Q: What does DFT-LDA give for AlBN$_2$ (P-6m2, hexagonal) (2 GPa)?
A: The hole effective mass (harmonic mean over directions) is 1.720 m₀.

When unstrained BiFeO3 (R3c) is measured, the ordered moment is 3.75 μB (for Fe).
Task: estimate the DFT (PBEsol) result for rhombohedral bismuth ferrite (R3c, rhombohedral) (under biaxial strain of +2.25% in the (0001) plane, other dimensions fixed).
Answer: hole effective mass (harmonic mean over directions) 3.715 m₀, largest atomic spin magnetic moment 3.662 Bohr magnetons, energy difference ΔE with respect to the unstrained lattice 12.18 meV atom⁻¹ and ⟨σ$_∥$⟩ (tension positive) 7.205 GPa

Q: What does DFT (PBE) give for Ge$_2$N$_4$Si (P2$_1$/m, monoclinic)?
A: The hole effective mass (harmonic mean over directions) is 1.401 m₀.

Task: estimate the DFT (PBEsol) result for ScNbO$_4$ (scandium niobate) (P-4m2, tetragonal).
Answer: hole effective mass (harmonic mean over directions) 1.274 m₀

Task: estimate the rev-vdW-DF2 result for Al$_2$InN$_6$Sc$_3$ (C2, monoclinic) (-3% [001] uniaxial strain, lateral dimensions fixed).
Answer: hole effective mass (harmonic mean over directions) 0.525 m₀

Q: What does DFT-LDA give for GeO$_4$Si (C2, monoclinic) (remark: doubtful)?
A: The hole effective mass (harmonic mean over directions) is 3.141 m₀.

Task: estimate the DFT (r2SCAN) result for KNaNb2O6 (R3m) (+2.4% shear strain between [0001] and [1-100]) (remark: doubtful).
Answer: hole effective mass (harmonic mean over directions) 1.623 m₀

Q: What does DFT (PBE) give for Hf$_2$KLaO$_6$ (Amm2, orthorhombic)?
A: The hole effective mass (harmonic mean over directions) is 1.292 m₀.

Q: What does WC give for cubic perovskite HfO$_3$Sn (3 GPa)?
A: The hole effective mass (harmonic mean over directions) is 0.372 m₀.

Task: estimate the DFT-LDA result for a two-dimensional (2D) nanosheet of CdBr$_2$ (cadmium bromide) (at the lattice parameters of CdCl$_2$).
Answer: hole effective mass (harmonic mean over directions) 0.615 m₀

Q: What does r²SCAN+rVV10 give for a two-dimensional (2D) nanosheet of Ge$_5$Pb$_3$S$_3$Se$_5$ (at the lattice parameters of Sn$_3$Ge$_5$S$_3$Se$_5$)?
A: The hole effective mass (harmonic mean over directions) is 0.295 m₀.

Task: estimate the mBJ result for CuBiO2 (P3m1) (at 16 GPa) (remark: doubtful).
Answer: hole effective mass (harmonic mean over directions) 2.552 m₀

Task: estimate the DFT (PBEsol) result for rh-indium(III) oxide (under biaxial strain of -2.4% in the (0001) plane, other dimensions fixed) (remark: doubtful).
Answer: hole effective mass (harmonic mean over directions) 1.247 m₀

Task: estimate the PBE+D3(BJ) result for PbSi4C7 (P-6) (remark: doubtful: the gap is so narrow that the bands may be inverted).
Answer: hole effective mass (harmonic mean over directions) 0.103 m₀

Q: What does DFT (PBEsol) give for Al$_6$AsP$_5$ (P3m1, trigonal)?
A: The hole effective mass (harmonic mean over directions) is 0.380 m₀.

Task: estimate the PW91 result for CuAu-ordered AsGa$_2$P.
Answer: hole effective mass (harmonic mean over directions) 0.118 m₀

Task: estimate the rev-vdW-DF2 result for a two-dimensional (2D) nanosheet of GeSe (germanium selenide).
Answer: hole effective mass (harmonic mean over directions) 0.200 m₀

Task: estimate the DFT (PBE) result for O$_8$ScSi$_2$Ta (I-4m2, tetragonal).
Answer: hole effective mass (harmonic mean over directions) 2.598 m₀

Task: estimate the DFT (PBE) result for O$_3$Rb$_2$Sn$_2$ (R-3m, rhombohedral) (under biaxial strain of +0.5% in the (0001) plane) (remark: doubtful: the differences between the cells may be largely numerical noise or rounding).
Answer: hole effective mass (harmonic mean over directions) 0.253 m₀

Q: What does DFT (r2SCAN) give for alpha-SnCN$_2$H$_5$I$_3$ (Amm2, orthorhombic) (uniaxially strained by +3% along [010])?
A: The hole effective mass (harmonic mean over directions) is 0.115 m₀, the energy difference ΔE with respect to the unstrained lattice is -0.002 meV atom⁻¹ and the uniaxial stress σ (positive in tension) is -0.001 GPa.

Q: What does DFT-LDA give for Li8GeO6 (P63cm)?
A: The hole effective mass (harmonic mean over directions) is 2.216 m₀.

Task: estimate the DFT (r2SCAN) result for BaCdFSb (P4/nmm, tetragonal).
Answer: hole effective mass (harmonic mean over directions) 0.354 m₀

Q: What does DFT (PBEsol) give for HfO$_9$Pb$_3$SnZr (Pm, monoclinic) (uniaxially strained by +1% along [100])?
A: The hole effective mass (harmonic mean over directions) is 0.762 m₀, the energy difference ΔE with respect to the unstrained lattice is 0.572 meV atom⁻¹ and the uniaxial stress σ (positive in tension) is 1.525 GPa.

Task: estimate the r²SCAN+D3(BJ) result for calcite lutetium borate (R-3c, rhombohedral) (under biaxial strain of +2% in the (0001) plane).
Answer: hole effective mass (harmonic mean over directions) 1.363 m₀